First-principles data

## CrAl3 [P63/mmc]
DFT (PBEsol) results
volume: 14.4 Å³/atom

## MgTbNi [Cmcm]
SevenNet-0 (machine-learned potential) results
volume: 21.0 Å³/atom